Simulation summary

DFT-r2SCAN run on MgLaPd2 (R-3m) finished: basal-plane ρ_e-ph at 300 K = 13.94 μΩ·cm, phonon-limited resistivity along the c axis at 300 K = 33.22 μΩ·cm, λ_e-ph = 0.272, 300 K electron mean free path = 10.45 nm